Calculated properties

Calculations on orthorhombic Hf2Nb3 (Fmmm, orthorhombic) (+0.75% (100) biaxial strain) with PBEsol yield a density of states within about 0.2 eV of the Fermi energy of 1.474 states/eV per atom, a strain energy per atom of 0.784 meV per atom and a direction-averaged in-plane stress σip (positive for tension) of 0.995 GPa.

With rev-vdW-DF2, we obtain for orthorhombic Si4GeSn3 (Cmm2, orthorhombic) (+1.6% (001) biaxial strain, out-of-plane dimension fixed) a density of states within about 0.2 eV of the Fermi energy of 0.032 states/eV per atom.

With r²SCAN+rVV10, we obtain for orthorhombic MgCo3O4 (Pmm2, orthorhombic) (pressure: 10 GPa) a density of states within about 0.2 eV of the Fermi energy of 0.323 states/eV per atom, a near-EF spin polarization of -68.24 % and a largest local spin magnetic moment μ_spin of 2.623 μ_B.

Calculations on MoPtSe4 (P-6m2) (at 1.5 GPa) with rev-vdW-DF2 yield a density of states within about 0.2 eV of the Fermi energy of 0.540 states/eV per atom.